First-principles data

gas-phase dissociation GeMe4⁺ → GeMe3 + CH3⁺ by ωB97M-V//ωB97X-D3(BJ) (remark: not checked against measurements) → energy change on dissociation at 0 K 4.19 eV
sinoite (disilicon dinitride oxide), B-for-Si substitution, charge +1, spin 1, about C1 symmetry, nucleus: O with 2 Si at 1.61 to 1.65 Å, 2.68 Å from the atom with the most spin by DFT-HSE06 → p-projected spin magnetization within the atom's PAW sphere 0.022 electrons